SnLi2Cs2Cl6 (space group C2/m)
functional: r2SCAN+rVV10
electron density-of-states effective mass: 1.6 mₑ
effective conduction band density of states (300 K): 5.3e+19 cm^-3
energy offset of the second conduction band from the first: 0.28 eV
effective mass of a hole (m*h): 1.9 mₑ
m*_DOS,h: 3.6 mₑ
effective density of states in the valence band at room temperature: 1.7e+20 cm^-3

AuY2 (space group Pnma)
functional: r²SCAN
real relative permittivity (n² − k²) at 633 nm: -1.2
imaginary part of the relative permittivity at 633 nm: 18

CrNaRb2I6 (space group C2/m)
functional: HSE
calculated smallest valence-to-conduction band separation at the same k-point: 2.12 eV
calculated band gap with SOC: 1.85 eV

Y5GaSi2 (space group I4/mcm)
functional: r²SCAN
Si–Si nearest-neighbor distance: 2.71 Å
minimum Y–Si interatomic distance: 2.94 Å
minimum Y–Ga interatomic distance: 3.19 Å